Calculated properties

low quartz (silicon(IV) oxide), Hf-Cu pair (Hf(Si)–Cu(i)), charge 0, spin 1/2, about C1 symmetry, nucleus: O with 2 Si at 1.63 to 1.64 Å and 1 Cu at 2.17 Å, 2.17 Å from the atom with the most spin | r2SCAN on HSE06 geometries (remark: this charge is never the stable one; in a test radical the isotropic part was over 25% off the all-electron value) | ¹⁷O A_iso: -28.2 MHz | ¹⁷O dipolar hyperfine coupling T (A∥ = a_iso + 2T): -2.33 MHz
amorphous In-Ga-Zn-O (In:Ga:Zn = 1:4:1), O atom (bonded to 2 Ga and 1 Zn; 3.94 Å from the defect) at an O vacancy (charge +2; the missing O was bonded to 1 In and 2 Ga; nearest metals Ga at 2.1 Å, In at 2.1 Å, Ga at 2.6 Å, Ga at 3.0 Å and In at 3.5 Å) | LAK on r2SCAN geometries (remark: such values missed their lab check; a learned potential made the glass) | ¹⁷O quadrupolar coupling constant C_Q: 6.03 MHz
amorphous In-Ga-Zn oxide (In:Ga:Zn = 2:1:3), O atom (bonded to 1 In, 1 Ga and 1 Zn at 1.79 to 2.13 Å), defect-free, quenched sample 3 | LAK on r2SCAN geometries (remark: such values missed their lab check; a learned potential made the glass) | ¹⁷O quadrupolar coupling constant C_Q: 4.34 MHz
the reaction CH3CH2OH* → CH3CH2O* + H* on Mo(110) precovered with 10.7 CO per nm², 1.12 nm² cell | rev-vdW-DF2 (remark: this method missed its lab check on clean surfaces' barriers; any barrier to entering the layer is left out) | Ea,app (from the gas-phase reactant): -0.02 eV
an N vacancy with added 2 H near the interface of Al2O3 on GaN(0001), 0.9 Å into the GaN from interface 2, the N face, (000-1), of GaN against Al2O3 | hybrid DFT (HSE06) (remark: one site in one model; this method missed its lab check) | A_iso(69Ga) of the atom with the highest spin population, q = +2: 1215.2 MHz
amorphous ternary oxide containing indium and zinc in a mole ratio of 1 to 3, In atom (bonded to 4 O; to 5 O without the defect; 2.14 Å from the defect) at an O vacancy (charge 0; the missing O was bonded to 1 In and 3 Zn; nearest metals Zn at 1.5 Å, Zn at 1.5 Å, In at 2.1 Å, Zn at 2.5 Å and Zn at 3.0 Å) | DFT (r2SCAN) (remark: such values missed their lab check, which had only other elements; a learned potential made the glass; it may ionize in a larger cell; the sign means little, as η is near 1) | ¹¹⁵In NMR quadrupolar coupling parameter C_Q: -164 MHz | η (EFG): 0.99
theta-aluminum(III) oxide, Hf-vacancy pair (Hf(Al)–V(Al)), charge -1, spin 1/2, on the Al site with 4 O at a mean 1.77 Å and the Al site with 6 O at a mean 1.93 Å, about Cs symmetry, nucleus: Al with 6 O at 1.84 to 2.05 Å, 1.89 Å from the atom with the most spin, mean of 2 alike | DD-PBE0 on HSE06 geometries | ²⁷Al quadrupolar coupling constant: 3.69 MHz | Voronoi atomic spin population ρ: -0.005 electrons
OH/NH-terminated β-Si3N4(0001) with 6.0 OH nm⁻² and 6.0 NH nm⁻², surface O atom (bonded to Si, and to Al of the adsorbate; accepting 2 H bonds from N; 0.1 Å below the adsorbate-free surface's top heavy atom) beside intact adsorbed AlCl3, at a coverage of 0.67/nm² | r2SCAN ΔSCF on r2SCAN+rVV10 geometries (remark: its lab check passed, but had no case like this; the surface is metastable, as it has a lower form; a bond of the surface opens) | O 1s core ionization energy (relative to the vacuum level of the surface with no adsorbate, calibrated using one experimental peak): 536.87 eV
polar orthorhombic (Pca21) ZrO2 with N on 3.12% of the anion sites and compensating vacancies on 1.56% of the O sites, (111) film at +2% biaxial strain, Zr32O61N2 cell, uniform polarization reversal with the polar and spacer layers swapping roles | HSE06 on r2SCAN+rVV10 geometries (remark: not checked against measurements) | switching barrier Eb: 34.9 meV per formula unit
titanium disilicide (Cmcm), Ti-site Mg (Mg(Ti)), rich limits from the elemental reference phases or the onset of spontaneous vacancy formation, neglecting secondary compound phases | PBEsol on r2SCAN geometries (remark: not checked against measurements) | heat of solution of bulk magnesium at the Ti-rich limit: 3.04 eV | heat of solution of bulk magnesium at the Si-rich limit: 1.03 eV
hydroxylated β-Ga2O3(010), with 5.8 terminal OH and 5.8 bridging OH per nm², Ga atom (in C2H5Ga; bonded to C, and to 4 O of the surface) of the adsorbed product of the step O-H* + O-GaEt2* → (O)2GaEt* + C2H6 (earlier: GaEt3 binds at O-H and loses Et as C2H6), coverage 0.73 per nm² | PBEsol ΔSCF on r2SCAN+rVV10 geometries (remark: not checked against measurements; the product may have lower forms) | Ga 2p3/2 core-level shift (CLS) vs. gas-phase TEGa Ga bonded to 3 C: -0.81 eV
vacuum-separated ZrO2 (111) slab containing 6 cation layers and constructed from the monoclinic structure (space group P21/c), bare film, 1 Zr replaced by La with 1 H at interstitial sites per 49 Å², dopants in the first cation layer | LDA on r2SCAN+rVV10 geometries (remark: the same calculation in r2SCAN+rVV10 missed its lab check) | segregation energy relative to the film center (negative if favorable): -2.407 eV per La
rock-salt lead monoselenide, interstitial Ar atom (Ar(i)) | DD-RSH-CAM (remark: a lower state may be missing; this method missed its lab check) | sole stable charge state: 0.00 e
polar Pca2_1 Hf0.5Zr0.5O2(001) slab between the (110) faces of two molybdenum electrodes shorted together, 8 cation layers thick, ordered cation sublattice, bcc Mo matched to the film's in-plane cell, single-domain model with abrupt interfaces, polarization taken relative to cubic fluorite, polarization pointing upward, one added H between cation layers 2 and 3 from the bottom, 1 H per 79 Å², neutral supercell, layer indices from the interface at the tail of P | r2SCAN+rVV10 (remark: not checked against measurements) | LDOS at EF (cation plane 7): 0.0085 per eV per cation | LDOS at EF (cation plane 8): 0.16 per eV per cation
adsorbate-free Cu(100) surface, ordered monolayer of the alcohol C10H5F17O (R-OH → RO* + ½ H2, R = 1H,1H,2H,2H-perfluorodecyl), grafting density 2.25 molecules/nm², 1 per simulation cell | optB88-vdW on rev-vdW-DF2 geometries (remark: not checked against measurements; noisy by about 0.05 eV) | Φ_bare: 4.83 eV
amorphous In-Ga-Zn-O (In:Ga:Zn = 1:3:2), O atom (neighbours Ga at 1.82 Å (which has 3 O), Ga at 1.89 Å (4 O), Zn at 2.00 Å (3 O); 2.74 Å from the defect) with the most spin in its sphere at an O vacancy with one H 4.2 Å away (charge 0; as H on metal; the missing O was bonded to 2 In and 1 Ga; the metals nearest to the vacant site are Ga at 1.9 Å, Zn at 1.9 Å, Zn at 2.3 Å, In at 3.1 Å and Ga at 3.8 Å) | HSE06 on r2SCAN geometries (remark: not checked against measurements; a learned potential made the glass; this form is never the stable one in HSE06) | ¹⁷O Fermi contact term: -69.0 MHz | ¹⁷O hyperfine tensor eigenvalue closest to zero: -47.0 MHz | principal value of A(¹⁷O) with the second-largest magnitude: -48.0 MHz | ¹⁷O hyperfine coupling Azz (largest-magnitude principal value): -111 MHz
bare Si(111) reconstructed 2×2 with adatoms and rest atoms, C atom (bonded to H and 2 C, and to Si of the surface) of intact adsorbed pyridine, at a coverage of 0.65/nm² | HSE06 ΔSCF on r2SCAN+rVV10 geometries (remark: the real surface's full reconstruction is left out) | C 1s core ionization energy (relative to the vacuum level of the surface with no adsorbate, calibrated using one experimental peak): 289.11 eV
reaction Rh(acac)(cod)* → Rh(cod)* + acac* on Rh(111) precovered with 5.7 CO per nm², 1.57 nm² cell, acac: acetylacetonate, cod: 1,5-cyclooctadiene | harmonic transition-state theory on RPBE//rev-vdW-DF2 (remark: DFT didn't follow the whole path; may be too fast, as any rise to the separated fragments isn't counted) | log10 γ (reaction probability per gas-phase collision with the surface, no blocking by the layer, 300 °C): -18.2
rock-salt zirconium(III) nitride (Fm-3m), Zr-site Rh (Rh(Zr)) | DFT (PBEsol) (remark: not checked against measurements) | relaxation volume ΔV_rel: 2.1 Å^3 | rate of change of formation energy with (001) in-plane biaxial tensile strain: -57 meV/% | strain derivative of the defect formation energy under uniaxial tension along [100]: -24 meV/%
TiN(111) with a complete NH monolayer at the would-be N positions, O atom (bonded to Ru, and to Ti of the surface; one of 2 alike) of intact adsorbed RuO4, at a coverage of 1.08/nm² | RPBE ΔSCF on r2SCAN+rVV10 geometries (remark: not checked against measurements; an idealized termination; a bond of the surface opens) | O 1s binding energy shift relative to O bonded to Ru in gas-phase RuO4 (work function of the adsorbate-free surface added): -7.13 eV
amorphous ternary oxide containing indium and zinc in a mole ratio of 1 to 1, Zn atom (bonded to 4 O; 2.75 Å from the defect) at an O vacancy holding two H (charge +2; as one H on metal and a hydroxyl; the missing O was bonded to 3 In; nearest metals In at 1.9 Å, In at 2.3 Å, In at 2.7 Å, Zn at 3.3 Å and Zn at 3.4 Å) | LAK on r2SCAN geometries (remark: such values missed their lab check; a learned potential made the glass; includes a lasting rearrangement of the glass) | C_Q(⁶⁷Zn): 24.3 MHz
amorphous phase of Hf2Si2O5N2, reaction Hf-O + NH3 → Hf-NH2 + H-O of one molecule with one Hf-O bond, at one 2.33 Å bond picked as typical, with the attacked Hf bonded to 5 O and 2 N, and the leaving O to 1 Si and 2 Hf at angles of 87° and 108° to the bond, in the product | r2SCAN+rVV10 (remark: a learned potential made the glass; other bonds change too; the attacked bond doesn't fully break) | Bader charge on the attacked Hf atom: 2.55 e | net atomic charge of the leaving O from Bader analysis: -1.46 e | Bader effective charge of the N atom originating from the molecule: -1.42 e | net Bader charge on the transferring H: 0.66 e
polar orthorhombic (Pca21) Hf0.5Zr0.5O2 with C on 1.56% of the anion sites and compensating vacancies on 1.56% of the O sites, zero external stress, single Hf16Zr16CO62 SQS cell, concerted ferroelectric switching by O migration across the cation layers via Pbcm | DFT (r2SCAN) (remark: the same calculation in r2SCAN+rVV10 missed its lab check; real films switch at far lower fields) | forward-switching intrinsic Ec, from the steepest gradient of the energy–polarization path: 17.8 MV/cm | intrinsic coercive field from the maximum slope of the switching path, backward: 18.5 MV/cm
freestanding (101)-oriented tetragonal HfO2 (P42/nmc) thin film with a thickness of 6 cation layers, 1×2 periodicity, unpassivated, Si substituted for Hf at 1 per 89 Å² cell in cation layer 1 from the surface, orientation indexed to a = 3.6 Å, b = 3.6 Å, c = 5.2 Å | r2SCAN+rVV10 (remark: not checked against measurements; the doped film is only metastable) | mean doping-induced bond-vector change in cation layer 1 from the dopant-side face: 0.36 angstrom | mean doping-induced bond-vector change in cation layer 2 from the dopant-side face: 0.24 angstrom | mean doping-induced bond-vector change in cation layer 3 from the dopant-side face: 0.19 angstrom | mean doping-induced bond-vector change in cation layer 4 from the dopant-side face: 0.16 angstrom | mean doping-induced bond-vector change in cation layer 5 from the dopant-side face: 0.15 angstrom | mean doping-induced bond-vector change in cation layer 6 from the dopant-side face: 0.15 angstrom
platinum dialuminide (Fm-3m), interstitial N atom (N(i)), lowest-energy site, N referenced to gas-phase N2 | PBEsol on rescaled r2SCAN geometries (remark: not checked against measurements; the lowest interstitial has a host atom off its site, which may take a high barrier to reach; in the undisturbed crystal it would dissolve less, bind to vacancies much more strongly and perhaps move faster) | heat of solution without zero-point correction: 0.23 eV | impurity solution energy after r2SCAN zero-point correction: 0.24 eV
clean m-HfO2(001), surface O atom (bonded to 2 Hf, and to B of the adsorbate; level with the adsorbate-free surface's top heavy atom) beside intact adsorbed BF3, at a coverage of 0.95/nm² | r2SCAN+rVV10 (remark: the surface is metastable, as it has a lower form; partly dissociated, with a bond stretched by over 18%; at best metastable, as a reacted form is lower; a bond of the surface opens) | shortest O-Hf bond distance: 2.11 angstrom | longest O–Hf bond length: 2.16 angstrom | distance from surface O to the bonded B atom of the adsorbate: 1.40 angstrom
oxidative addition reaction Ir(CH2CHCH2)(CO)3 + SiH4 → IrH(CH2CHCH2)(SiH3)(CO)3 in the gas phase | ωB97X-D3(BJ) | Hirshfeld charge of the iridium atom in the product: 0.04 e
amorphous In-Ga-Zn-O (In:Ga:Zn = 4:1:1), Zn atom (bonded to 4 O; 3.51 Å from the defect) at an O vacancy holding one H (charge -1; as H on metal; the missing O was bonded to 2 In, 1 Ga and 1 Zn; nearest metals Zn at 2.0 Å, In at 2.2 Å, In at 2.3 Å, Ga at 2.5 Å and Ga at 3.3 Å) | DFT (r2SCAN) (remark: such values missed their lab check; a learned potential made the glass; it may ionize in a larger cell; metals trap two of the electrons, and in HSE06 such forms are almost never as stable as charge +1) | C_Q(⁶⁷Zn): 14.3 MHz | η (EFG): 0.86
2H-aluminium nitride, Ca-H pair (Ca(Al)–H(i)), spin-polarized, total moment 1 μB at charge state +1 and 0 μB at charge state 0 | DFT (r2SCAN) (remark: this method missed its lab check) | ε(0/+) − Ev: 0.05 eV | Ec − ε(0/+): 4.86 eV
the reaction SiH3Cl* → SiH2Cl* + H* on Co/Si-terminated CoSi(100) precovered with 8.5 Cl per nm², 1.17 nm² cell | harmonic transition-state theory on r2SCAN+rVV10//rev-vdW-DF2 (remark: the same calculation in rev-vdW-DF2 missed its lab check on clean surfaces' barriers; the surface itself rearranges; an adsorbed state may be short-lived; the slab's lower magnetic state isn't used) | log10 of the forward rate constant in s⁻¹ at 200 °C: 3.8 | log10 of the forward rate constant in s⁻¹ at 300 °C: 5.0 | log10 of the forward rate constant in s⁻¹ at 400 °C: 5.9
amorphous InGaZnO4 surface with 6.9 OH groups per nm², band of the torsion of OH bonded to Ga (one mode per cell) at the reacting site before the step O-ZrCl3* + H2O → O-ZrCl2(OH)* + HCl (earlier: ZrCl4 binds at O-H and loses Cl as HCl), cell area 1.2 nm² | rev-vdW-DF2 (remark: such values missed their lab check in r2SCAN+rVV10; one small patch, and a learned potential made the glass; other bonds also changed, which the equation doesn't show) | harm. freq.: 558 cm-1
MoC (P-6m2), Cr migration by the vacancy mechanism, on Mo's site, paired with a vacancy of Mo | PBEsol on r2SCAN geometries (remark: not checked against measurements) | impurity–vacancy binding energy (positive if attractive): 0.06 eV